First-principles data

free-standing rutile (P42/mnm) GeO2(100) slab with 2 cation layers, without adsorbed species / HSE06 on r2SCAN+rVV10 geometries (remark: not checked against measurements; the film left that phase as it relaxed, and what it became depends on the search) / surface excess energy per unit area relative to the parent crystal, averaged over both sides: 0.501 J/m^2 / excess energy over the rutile-type (P42/mnm) bulk crystal: 396.2 meV per cation / vacuum-level difference ΔE_vac between the two sides (absolute value): 0.00 eV
amorphous Ga-Zn oxide (Ga:Zn = 1:5), O atom (bonded to 1 Ga and 3 Zn at 1.81 to 2.20 Å), defect-free, quenched sample 1 / r2SCAN (remark: such values missed their lab check; a learned potential made the glass) / C_Q(¹⁷O): 3.45 MHz / quadrupolar asymmetry parameter ηQ: 0.24
bare Ge(100) p(2×2) surface with tilted dimers, Hf atom (bonded to 4 Cl, and to Ge of the surface) of intact adsorbed HfCl4, areal coverage of 0.78 per square nanometer / r2SCAN on r2SCAN+rVV10 geometries (remark: less sure, as electrons probably drifted into a level that the hole pulls down) / Bader charge of Hf with the core hole (hole charge included): 2.01 e / change in adsorbate Bader electron population from the ground state to the core-hole state (overestimates electron transfer): 0.64
GeO2 on Ge(001) (model 2), O atom (bonded to 3 Ge at 1.85 to 1.95 Å; 1.9 Å from the defect's centre; 1.0 Å into the Ge from the interface) at a Ge dangling bond (backed by two O and one Ge) (charge +1; 0.2 Å into the amorphous GeO2 from the interface) in a stack / PBEsol ΔSCF on HSE06 geometries (remark: atoms' shifts narrowly missed their lab check; one small model of the interface) / ΔBE (O 1s, same atom, with defect minus without): 1.37 eV / O 1s binding-energy shift excluding final-state screening, vs. the same atom with no defect: 1.54 eV / final-state term of ΔEB(O 1s) relative to the same atom in the defect-free model: -0.17 eV
CF4 adsorbed on the hydroxylated anatase TiO2 (001) surface (4.7 terminal OH nm⁻²), 0.78 intact molecules per nm² / rev-vdW-DF2//r2SCAN+rVV10 (remark: not checked against measurements; the real surface's reconstruction is left out) / E_ads (negative for stable adsorption): -0.18 eV
SiO2, recoiling O atom, α-quartz structure, bonded to 2 Si, 180-atom cell at 0 K, kicked along [0.45 0.55 -1 -0.62], 48° from pointing at a bonded neighbour, on a line that passes 0.6 Å from the O atom 4.5 Å ahead, one trajectory after a recoil of 22.6 eV / r2SCAN molecular dynamics / potential energy relative to the perfect crystal at 27.67 fs: 14.40 eV / potential energy relative to the perfect crystal at 42.5 fs: 15.87 eV / potential energy relative to the perfect crystal at 63.74 fs: 16.37 eV / potential energy relative to the perfect crystal at 94.48 fs: 15.09 eV / potential energy relative to the perfect crystal at 140.4 fs: 14.46 eV / potential energy relative to the perfect crystal at 210.45 fs: 13.21 eV
Ru(0001) slab with an ordered (2×2) overlayer of O adatoms in threefold hcp positions (¼ monolayer), O atom (bonded to S, and to Ru of the surface) of intact adsorbed MeSO3H, areal coverage of 0.99 per square nanometer / r2SCAN ΔSCF on r2SCAN+rVV10 geometries (remark: not checked against measurements; at best metastable, as a reacted form is lower) / core-level O 1s binding-energy shift (relative to O bonded to S in gaseous MeSO3H, after adding the adsorbate-free surface's work function): -1.17 eV / initial-state part of the O 1s shift (relative to O bonded to S in gaseous MeSO3H, after adding the adsorbate-free surface's work function): 1.36 eV / final-state (screening) part of the O 1s shift (relative to O bonded to S in gaseous MeSO3H, after adding the adsorbate-free surface's work function): -2.53 eV
gas-phase DEA reaction e⁻ + SbH → Sb⁻ + H / r2SCAN-D4//ωB97X-D3(BJ) (remark: not checked against measurements) / thermochemical reaction threshold ΔE(0 K): 1.45 eV
4H-SiC, P at an interstitial site (P_i) / DD-RSH-CAM (remark: a lower state may be missing; this method missed its lab check) / (+/3+) transition level above the valence band: 1.18 eV / (+/3+) transition level below the conduction band: 2.16 eV / (-/+) transition level above the valence band: 2.34 eV / (-/+) transition level below the conduction band: 1.00 eV
gaseous GeCl2(NH2), name: amidodichlorogermanium / ωB97M-V//ωB97X-D3(BJ) / energy of the optimised cation relative to the vertically ionised molecule: -1.17 eV / anion relaxation energy (E_relaxed − E_neutral geometry): -1.03 eV
gas-phase dissociation GaH2(OSiMe3)⁻ → GaH(OSiMe3)⁻ + H / ωB97M-V//ωB97X-D3(BJ) (remark: not checked against measurements) / 0 K dissociation energy: 2.01 eV
CaNi2Si (P63/mmc) / PBEsol + Boltzmann transport (remark: the same calculation in r2SCAN missed its lab check) / electron mean free path in the a direction at 295 K, as the ρλ product over the electron-phonon resistivity: 8.88 nm / electron mean free path in the c direction at 295 K, as the ρλ product over the electron-phonon resistivity: 7.44 nm / current-weighted average electronic mean free path in the a direction at 295 K: 9.38 nm / current-weighted electron MFP along c at 295 K: 9.54 nm
anatase TiO2 with 1 Mg for Ti and 1 O vacancy in 16 formula units, lowest arrangement found, stress-free, space group Pm, the ideal anatase cell's axes a ≤ b / PBEsol on r2SCAN+rVV10 geometries (remark: not checked against measurements) / mean Ti Born charge Z* parallel to a: 6.40 e / ⟨Z*bb⟩ of Ti: 6.01 e / mean titanium Born dynamical charge along c: 5.57 e / mean Mg Born charge Z* parallel to a: 2.43 e / ⟨Z*bb⟩ of Mg: 2.00 e / mean magnesium Born dynamical charge along c: 2.48 e
gas-phase dissociation GeCl2(OiPr) → GeCl2 + OiPr / r2SCAN-D4//ωB97X-D3(BJ) (remark: not checked against measurements) / bond cleavage energy at 0 K: 1.81 eV
clean silicon-terminated germanium (001) surface, 2×1, reaction Ge2H6(g) → GeH3* + GeH3* (dissociative adsorption; the two halves go to facing atoms of two dimer rows) at whichever two nearby dimer atoms give the lowest path (bare Si and bare Si), 2.56 nm² surface cell / HSE06-D3(BJ)//r2SCAN+rVV10 (remark: r2SCAN+rVV10 missed its lab check on barriers; a state with two lone dangling bonds may have a lower, spin-polarized form) / activation energy from the adsorbed state: 0.57 eV / TS energy vs. separated reactants: -0.31 eV / activation energy of the reverse reaction: 2.11 eV / energetic span of the reaction path (largest rise from any state to a later one): 0.57 eV
a-Al2O3/a-SiO2 interface with a nearby oxygen vacancy, site in the amorphous SiO2 film, 0.5 Å off interface 1, bonds to 1 aluminum and 1 silicon / HSE06 (remark: one site in one model) / spin-only total magnetic moment of the supercell, charge state 0: 0.00 μ_B / min. Si-Al distance across vacancy (charge state 0): 2.58 angstrom
RuAl (Pm-3m), (5 5 -1) surface, unreconstructed, vicinal to (110), second lowest-energy edge termination in PBEsol at midway chemical potentials, whose least coordinated atom is Ru with 7 neighbours, with 0.5 fewer Al atoms per period than the crystal and its terraces would have / r2SCAN+rVV10 on rescaled PBEsol geometries (remark: not checked against measurements; run without spin, though a magnetic state lies lower) / E_vac − EF: 4.84 eV
amorphous InGaZnO4 with 6.9 OH groups/nm², surface Zn atom (bonded to 4 O; 2.6 Å below the adsorbate-free surface's top heavy atom) beside intact adsorbed HfCl4, areal coverage of 0.86 per square nanometer / PBEsol ΔSCF on r2SCAN+rVV10 geometries (remark: its lab check passed, but had no case like this; one small patch, and a learned potential made the glass; the surface is metastable, as it has a lower form; a bond of the surface opens) / EB(Zn 2p3/2) − EB(substrate Zn 2p3/2): -0.10 eV
gas-phase reaction BH2(NHtBu) → BH2(NH2) + Me2C=CH2 / r2SCAN-D4//PBE0-D3(BJ) (remark: not checked against measurements) / 298 K reaction enthalpy: 67.0 kJ mol⁻¹
reaction Ti(cyclo[CCHCHCHCH])* → Ti* + cyclo[CCHCHCHCH]* on Si-terminated C49-TiSi2(021) (axes a < c < b) / harmonic transition-state theory on RPBE//rev-vdW-DF2 / base-10 logarithm of the forward reaction rate constant in s⁻¹ at 200 °C: -7.6 / base-10 logarithm of the forward reaction rate constant in s⁻¹ at 300 °C: -4.0 / base-10 logarithm of the forward reaction rate constant in s⁻¹ at 400 °C: -1.4 / log10 of the reverse rate constant in s⁻¹ at 300 °C, per site at unit coverages: 9.7
reaction Al(CH3CH(CH2)CH3)(EtCp)* → Al(EtCp)* + CH3CH(CH2)CH3* on Al/Co-terminated CoAl(110) / harmonic transition-state theory on RPBE//rev-vdW-DF2 / log10 of the reverse rate constant in s⁻¹ at 300 °C, per site at unit coverages: -1.9
Cl at an interstitial site in amorphous In-Ga-Zn oxide (In:Ga:Zn = 2:1:1 at. ratio), electron chemical potential at the CBM, ½Cl2 as the reservoir / HISS (remark: a learned potential made the glass; not checked against measurements) / σ(E_f) over sites, q = -1: 0.68 eV
a-Al2O3/a-InGaZn4O7 interface with a nearby oxygen vacancy, site in the amorphous Al2O3 film, 0.1 Å off interface 1, bonds to 2 aluminum and 2 zinc / r2SCAN (remark: one site in one model; shallow levels aren't counted; a nearby site is lower; a lower state of another sort isn't counted; a lower structure may be missing) / lowest-formation-energy charge state across the whole amorphous InGaZn4O7 band gap: 2 e
HCl-mediated Ga–P bond scission in the GaP model cluster Ga(OH)2(H2O)-PH2 in water, 3 additional explicit water molecules, 1 M preassociated etchant, incoming ligand binds to the metal first / ωB97M-V/SMD//B3LYP-D4 (remark: this method missed its lab check; includes the metal's uptake of water; the metal may hold too few waters) / electronic energy of the pre-reaction complex with respect to the separated reactants: -90.7 kJ mol⁻¹ / ΔE_elec(separated reactants → IM1, bond unbroken, new metal-bound group other than H2O): -114.0 kJ mol⁻¹ / relative electronic energy of TS2 (3 H transfers, separated reactants as zero): -35.5 kJ mol⁻¹ / Eel(INT2) − Eel(separated reactants) with the bond intact and a new non-H2O ligand on the metal: -90.7 kJ mol⁻¹ / electronic energy of TS3 (Ga-P bond cleavage) relative to the separated reactants: -92.0 kJ mol⁻¹ / product complex (PC) electronic energy relative to infinitely separated reactants: -90.7 kJ mol⁻¹
amorphous-phase Si2N2O, one N2 molecule, site of lowest insertion energy in one supercell, nearest atom of the unperturbed glass 2.62 Å from its center, tightest contact N–O 2.55 Å, thermal motion neglected / r2SCAN+rVV10 (remark: a learned potential made the glass; for the intact gas, which may also react with the glass) / highest harmonic eigenfrequency of the guest with the glass immobilised: 2480 1/cm / 2nd highest harmonic frequency of the guest (host atoms fixed): 240 1/cm / 3rd highest harmonic normal-mode frequency of the gas species with the glass network fixed: 200 1/cm / 4th highest harmonic frequency from the guest-only partial Hessian: 140 1/cm / 5th highest harmonic frequency from the guest-only partial Hessian: 120 1/cm / 6th highest harmonic frequency from the guest-only partial Hessian: 80 1/cm
interstitial H in amorphous In-Ga-Zn oxide (In:Ga:Zn = 3:2:1), 174-atom sample no. 1 / r2SCAN (remark: a learned potential made the glass; not checked against measurements; the RPA puts such levels lower in energy) / level depth EC − ε(+1/-1) with each charge at its own most stable site (charge -1 limited to the hydride form): -1.06 eV / thermodynamic (+1/-1) level measured downwards from the conduction band minimum, with the site optimized separately for each charge state: -0.68 eV
the gas-phase reaction IrCp(CO)(py) → IrCp(CO) + pyridine, py: pyridine / a collision-limit estimate on ωB97M-V//PBE0-D3(BJ) (remark: not checked against measurements; a ground state's spin is unsure) / upper limit of log10 k∞ (k∞ in s⁻¹) at 200 °C: 1.1 / upper limit of log10 k∞ (k∞ in s⁻¹) at 300 °C: 4.3 / upper limit of log10 k∞ (k∞ in s⁻¹) at 400 °C: 6.5
gas-phase reaction Ti(SiMe3)(OMe)3 → Ti(OMe)3 + SiMe3 / a collision-limit estimate on r2SCAN-D4//PBE0-D3(BJ) (remark: not checked against measurements) / upper limit of log10 k∞ (k∞ in s⁻¹) at 200 °C: -0.7 / upper limit of log10 k∞ (k∞ in s⁻¹) at 300 °C: 3.1 / upper limit of log10 k∞ (k∞ in s⁻¹) at 400 °C: 5.8
wurtzite GaN (P63mc), gallium–nitrogen divacancy (VGa–VN), most favourable atomic arrangement for each defect charge / HSE06 (remark: not checked against measurements) / defect relaxation volume for q = 0: 8.3 Å^3 / rate of change of formation energy with (001) in-plane biaxial tensile strain at charge 0: -161 meV/% / minimum ∂E_form/∂ε over orientations, uniaxial tension along [100] with lateral relaxation, charge state 0: -75 meV/% / strain derivative of the defect formation energy for uniaxial stress along [100] (tensile strain positive), charge state 0, maximum over defect orientations: -45 meV/%
loss of one H atom from adsorbed CH2NH2 to the surface, forming CH2NH* and H*, on Si-terminated NiSi2(111) / rev-vdW-DF2 (remark: not checked against measurements) / energy change of the surface reaction, each species adsorbed on its own: 0.14 eV
non-crystalline In–Ga–Zn oxide with [In]:[Ga]:[Zn] = 5:1:3, O atom (bonded to 4 In; 3.41 Å from the defect) at an O vacancy holding one H (charge +1; as H on metal; the missing O was bonded to 2 In, 1 Ga and 1 Zn; nearest metals In at 2.0 Å, In at 2.2 Å, Zn at 2.5 Å, Ga at 2.8 Å and Zn at 3.6 Å) / LAK on r2SCAN geometries (remark: such values missed their lab check; a learned potential made the glass; the structure isn't a minimum in HSE06) / C_Q(¹⁷O): -0.88 MHz
thermal ALD of Rh on Rh(111) using Rh(hfac)(CO)2 followed by N2H4, doses: 10 Pa for 2 s then 100 Pa for 10 s, with 5 s purges, hfac: hexafluoroacetylacetonate / a mean-field microkinetic model on rev-vdW-DF2 (worse than guessing on published processes) (remark: this model missed its lab check; the model has no sink for the precursor's carbon, so any that stays limits growth; rests on which adsorbates are assumed to crowd each other; the precursor may go on decomposing, so the real window may end far lower; the film may be impure) / bottom of the ALD process temperature window, scan of 50–400 °C: 300 °C